Computed values

Within r2SCAN, substitutional Cu on the Si site at the C core of the basal 90° Shockley partial dislocation in carborundum (P6₃mc, no. 186) (4H polytype, Burgers vector 1/3⟨1-100⟩, line along ⟨11-20⟩, glide plane (0001), core structure: glide set, with the double-period reconstruction, one defect per 12.3 Å of line) (remark: not checked against measurements) is found to have a transition level above the bulk valence band (0/-1, at the core) of 0.91 eV, a transition level above the bulk valence band (-1/-2, at the core) of 2.06 eV, a transition level above the bulk valence band (+1/0, in the bulk) of 0.02 eV, a transition level above the bulk valence band (0/-1, in the bulk) of 0.97 eV, a transition level above the bulk valence band (-1/-2, in the bulk) of 1.63 eV and a transition level above the bulk valence band (-2/-3, in the bulk) of 2.35 eV.
Within r2SCAN, N on an interstitial site at the 90° Lomer dislocation in elemental silicon (Fd3̄m, no. 227) (Burgers vector 1/2⟨110⟩, line along ⟨110⟩, glide plane (001), core structure: 5/7 ring, one defect per 15.4 Å of line) (remark: not checked against measurements; the crystal between the cell's cores is strongly sheared) is found to have a transition level above the bulk valence band (+1/-1, at the core) of 0.26 eV, a transition level above the bulk valence band (+1/0, in the bulk) of 0.24 eV and a transition level above the bulk valence band (0/-1, in the bulk) of 0.57 eV.
Zinc interstitial at the Ga-core 30-degree Shockley partial in gallium monoarsenide (F4̄3m, no. 216) (Burgers vector 1/6⟨112⟩, line along ⟨110⟩, glide plane (111), core structure: glide set, with its core atoms paired along the line, one defect per 16.0 Å of line) was studied in HSE06 on r2SCAN geometries (remark: not checked against measurements; includes the potential of a charged line, which depends on the cell), where its transition level above the bulk valence band (+2/0, at the core) equals 0.74 eV.
Within r2SCAN, Ga-site Mg at a c-type TSD in gallium mononitride (P6₃mc, no. 186) (pure screw, b = [0001] along its own line, minimum-energy core found, single defect in a cell 10.4 Å long along the line) (remark: not checked against measurements) is found to have a transition level above the bulk valence band (0/-1, at the core) of 1.28 eV and a transition level above the bulk valence band (0/-1, in the bulk) of 0.07 eV.